magnesium- and titanium-codoped wurtzite Al0.67Sc0.33N, with 2.08% and 2.08% of cation sites occupied, respectively, stress-free, Al30Sc16TiMgN48 SQS supercell, one configuration by r2SCAN (remark: the same calculation in r2SCAN+rVV10 missed its lab check) → electromechanical coupling factor kt² 21.0 %
titanium-doped wurtzite ZnO (4.17% of the cation sites) with 4.17% compensating cation vacancies, stress-free, Zn44Ti2O48 SQS supercell, one configuration by LDA (remark: not checked against measurements) → electromechanical coupling factor kt² 9.1 %
wurtzite AlN with Sc on 41.7% of the cation sites, with the dopants confined to every second basal plane, stress-free, Al28Sc20N48 cell by r2SCAN+rVV10 (remark: this method missed its lab check) → electromechanical coupling factor kt² 14.5 %
wurtzite Ga0.75Sc0.25N doped with 16.7% La on the cation sites, stress-free, Ga28Sc12La8N48 SQS supercell, one configuration by r2SCAN (remark: not checked against measurements) → electromechanical coupling factor kt² 7.5 %
wurtzite AlN with Mg on 25% of the cation sites and W on 8.33% of the cation sites, stress-free, one quasi-random Al32Mg12W4N48 cell by r2SCAN (remark: the same calculation in r2SCAN+rVV10 missed its lab check) → electromechanical coupling factor kt² 10.8 %
zinc- and silicon-codoped wurtzite Al0.67Sc0.33N, with 4.17% and 4.17% of cation sites occupied, respectively, stress-free, Al28Sc16Si2Zn2N48 SQS supercell, one configuration by r2SCAN (remark: the same calculation in r2SCAN+rVV10 missed its lab check) → electromechanical coupling factor kt² 18.4 %
wurtzite AlN doped with 33.3% Sc on the cation sites, film orientation (0001), -1% biaxial strain, Al32Sc16N48 simulation cell, one quasi-random structure by LDA (remark: the same calculation in r2SCAN+rVV10 missed its lab check) → electromechanical coupling factor kt² 19.5 %
wurtzite AlN with Gd on 33.3% of the cation sites, (0001) film at +1% biaxial strain, one quasi-random Al32Gd16N48 cell by LDA (remark: the same calculation in r2SCAN+rVV10 missed its lab check) → electromechanical coupling factor kt² 14.5 %